CaHgO₂ (R3̄m, rhombohedral), temperature: 300, bands: hse06, carriers: electrons, doping: 19 by strained cells' stresses (r2SCAN+rVV10) => input longitudinal modulus for the AMSET calculation 100 GPa
NaDyO₂ (I4₁/amd, tetragonal), temperature: 300 by Boltzmann equation in r2SCAN => direction-averaged lattice contribution to the thermal conductivity at 300 K from Boltzmann transport theory at the r2SCAN level 6.63 W/m·K, κ_lat along the lowest-conductivity axis (T = 300 K, BTE, r²SCAN) 5.79 W/m·K, κ_ph anisotropy ratio (max/min, 300 K, r2SCAN-BTE) 1.22, mode-averaged phonon linewidth normalized by frequency at 300 K with the r2SCAN meta-GGA 3.3 %, off-diagonal fraction κ_OD/κ_L at 300 K (BTE, r2SCAN) 5.00 %